Task: estimate the r²SCAN result for K2ZrTeO6 (Fm-3m).
Answer: ΔHf -2.27 eV atom⁻¹